Na3AgZr2Se6 (C2/m)
functional: r2SCAN + spin-orbit coupling
spin splitting of the valence band: 0.00 meV
α (VB spin splitting): 0.00 eV Å
spin splitting of the conduction band: 0.00 meV
conduction band spin splitting parameter αc: 0.00 eV Å

ScPtSi3 (Cmmm)
functional: r²SCAN
Sc 3d projected DOS at the Fermi level (states/eV per Sc atom): 0.52
Pt 5d projected DOS at the Fermi level (states/eV per Pt atom): 0.10
Si 3p projected DOS at the Fermi level (states/eV per Si atom): 0.14

IrPdPt3 (P-1)
functional: r²SCAN
mean atoms-in-molecules (AIM) charge on Ir: 0.15 e
mean atoms-in-molecules (AIM) charge on Pd: 0.12 e
mean atoms-in-molecules (AIM) charge on Pt: -0.09 e

ordered PbTe0.5S0.5 (R-3m)
functional: r2SCAN+rVV10
average QTAIM atomic volume of Pb: 25.9 Å3
average QTAIM atomic volume of Te: 39.3 Å3
average QTAIM atomic volume of S: 28.8 Å3

SrMg2MnN4 (Pmn21)
functional: r²SCAN
g(EF): 0.091 per eV per atom

Zr2CuAl4 (Cmcm)
functional: r²SCAN
plasma frequency: 2.70 eV
Fermi-surface rms average of vF: 3.20 ×10⁵ m/s
product of electrical resistivity ρ and carrier mean free path λ: 23.1 ×10⁻¹⁶ Ω m²
smallest intraband plasma frequency: 2.59 eV
maximum plasma frequency: 2.76 eV
best-axis ρλ: 22.3 ×10⁻¹⁶ Ω m²

nickel(II) niobate (P1)
functional: r2SCAN+U
electron DOS mass mde: 5.2 m₀
NC (300 K): 2.9e+20 cm⁻³
energy offset of the next same-spin conduction band: 0.21 eV
exchange splitting between the conduction band minima of the two spin channels: 0.00 eV
valence-band hole effective mass: 2.0 m₀
m*_DOS,h: 3.8 m₀

C4H4CuIN2S (P-1)
functional: r2SCAN+rVV10
Pugh ratio (K/G): 2.17
compressional wave velocity: 3.11 km s⁻¹
shear-wave speed cs: 1.66 km s⁻¹
average sound velocity: 1.86 km s⁻¹
Debye temperature (ΘD): 234 K
minimum lattice thermal conductivity κ_min: 0.64 W m⁻¹ K⁻¹

HfAg (P4/nmm)
functional: r²SCAN
enthalpy of formation: -0.1 eV per atom

CsKNaAs (P-3m1)
functional: r2SCAN+rVV10
magnitude of CQ(K): 1.10 MHz
K NQR frequency ν_NQR (highest line): 0.549 MHz
principal EFG component Vzz at the Na site: 2.00 ×10²¹ V/m²
Na quadrupolar asymmetry parameter ηQ: 0.00
magnitude of CQ(Na): 5.04 MHz
Na NQR frequency ν_NQR (highest line): 2.52 MHz

La5RuGe2 (Pbam)
functional: r²SCAN
per-atom electron population of the occupied Ge(4s) states: 1.4
centroid of the occupied Ge 4s PDOS (EF = 0): -7.76 eV
per-atom electron population of the occupied Ge(4p) states: 3.0
centroid of the occupied Ge 4p PDOS (EF = 0): -1.58 eV

Pb2AsI (R-3m)
functional: r2SCAN+rVV10
Pb 6s projected DOS at the Fermi level (states/eV per Pb atom): 0.004
Pb 6p projected DOS at the Fermi level (states/eV per Pb atom): 0.033
As 4s projected DOS at the Fermi level (states/eV per As atom): 0.013
As 4p projected DOS at the Fermi level (states/eV per As atom): 0.034
I 5p projected DOS at the Fermi level (states/eV per I atom): 0.002

dicalcium stannate (Pccn)
functional: r²SCAN
electron DOS mass mde: 0.43 m₀
NC (300 K): 7.1e+18 cm⁻³
energy distance from the lowest conduction band to the next: 0.54 eV
valence-band hole effective mass: 4.9 m₀
m*_DOS,h: 13 m₀
300 K effective density of valence-band states NV: 1.2e+21 cm⁻³

Y2MgIr3Ge4 (P-4m2)
functional: r²SCAN
shortest Ir–Ge distance: 2.41 Å
shortest Mg–Ge distance: 2.59 Å
shortest Y–Ir distance: 3.19 Å

Ce3NiGe2 (Pnma)
functional: r²SCAN
saturation magnetization: 0.31 T
degree of spin polarisation at the Fermi energy: 89 %

BaAg6P2 (P4/mmm)
functional: r²SCAN
reflectance dip wavelength: 400 nm
reflectance at the dip: 38 %